Calculated properties

interstitial H near the HfO<sub>2</sub>/In-terminated InAs(001) interface, 0.8 Å into the amorphous HfO2 from interface 1, the upper cation-terminated (001) face of InAs against HfO2, bonded to 1 O at charge +1, bonded to 1 Hf + 1 In at charge -1 by DFT-HSE06 (remark: one site in one model; shallow levels aren't counted) -> stable charge across the gap of InAs 1 e
interstitial H near the Al<sub>2</sub>O<sub>3</sub>/In-terminated InAs(001) interface, 2.1 Å into the InAs from interface 2, the lower cation-terminated (001) face of InAs against Al2O3, bonded to 1 As at charge +1, bonded to 1 In at charge -1 by DFT-HSE06 (remark: one site in one model; shallow levels aren't counted; includes a wider rearrangement of the stack) -> stable charge across the gap of InAs 1 e